First-principles data

Compound; Symmetry; System; Functional; Result
Bi2 Ca1 O6 Sr1; R3, rhombohedral; -2.25% biaxial strain in the (10-10) plane; HSE06 hybrid DFT; "calculated direct band gap 3.721 eV; total energy per atom referenced to zero strain 6.680 meV/atom; mean biaxial stress (tension positive) -3.205 GPa"
C6 Mo1 Nb1 Si4; Pmm2, orthorhombic; -; SCAN; mean density of states in a window of roughly ±0.4 eV centred on EF 0.270 states/eV per atom